Simulation summary

TiN in Fm-3m, ordered alloy with Si on 1 of 8 N sites, neutral Ti8N7Si cell of symmetry Fm-3m, in tension along [100], other stresses relaxed by PBEsol → true stress σ at a tensile strain of 15% 31.0 GPa, true stress σ at a tensile strain of 17.5% 30.9 GPa, true stress σ at a tensile strain of 20% 30.1 GPa